Simulation summary

r2SCAN+rVV10 gives Pm-3m ErMg(100) on Pmn21 AgCu2PS4(010) a minimum distance across the interface d_min of 2.51 Å and an interface dipole Δ of -2.17 eV.
r2SCAN+rVV10 predicts that an orthorhombic Cu2SnTe3(010)/orthorhombic SrCaSi(100) junction has a minimum distance across the interface d_min of 2.29 Å and an interface dipole Δ of 2.25 eV.
r2SCAN+rVV10 gives R-3m Ti8C5(01-12) on P63cm YInO3(10-10) a minimum distance across the interface d_min of 1.84 Å and an interface dipole Δ of 0.76 eV.
r2SCAN+rVV10 predicts that a cubic FeRh(110)/trigonal MgBe2N2(10-11) junction has a minimum distance across the interface d_min of 2.16 Å and an interface dipole Δ of 1.95 eV.
r2SCAN+rVV10 predicts that a D022 NbGa3(001)/orthorhombic Sr2Nb2O7(010) junction has a minimum distance across the interface d_min of 2.13 Å and an interface dipole Δ of 0.71 eV.
r2SCAN+rVV10 predicts that a δ-Ni2Si(100)/monoclinic LuTaO4(010) junction has a minimum distance across the interface d_min of 1.90 Å and an interface dipole Δ of 0.54 eV.
r2SCAN+rVV10 gives C2/m Nb2Se(001) on Cmcm Al2TiO5(011) a minimum distance across the interface d_min of 2.23 Å and an interface dipole Δ of 0.06 eV.
r2SCAN+rVV10 gives P63/mmc Cr2AlC(10-10) on R-3m SrCN2(11-20) a minimum distance across the interface d_min of 2.04 Å and an interface dipole Δ of 1.36 eV.